DFT results

crystal	symmetry	theory	result
ordered Rb<sub>2.5</sub>K<sub>0.5</sub>Bi	P-6m2	r2SCAN+rVV10	mean Bader basin volume (Rb) 36.6 Å³; mean Bader basin volume (K) 29.3 Å³; mean Bader basin volume (Bi) 85.8 Å³
La<sub>6</sub>MoO<sub>12</sub>	R-3	DFT (r2SCAN)	electron density of states mass 16 m_e; effective density of conduction states at 300 K 1.6e+21 per cm³; distance to the next conduction band 0.03 eV; hole mass 5.5 m_e; hole density of states mass 15 m_e; effective density of valence states at 300 K 1.4e+21 per cm³
Sr2LaAl2O7	I4/mmm	DFT (r2SCAN)	elastic constant (C11) 245 GPa; elastic constant (C12) 107 GPa; elastic constant (C13) 108 GPa; elastic constant (C33) 256 GPa; elastic constant (C44) 69.7 GPa; elastic constant (C66) 100 GPa
Ir<sub>3</sub>PdSn<sub>4</sub>Sr<sub>2</sub>	P-4m2	DFT (r2SCAN)	bulk modulus 107 GPa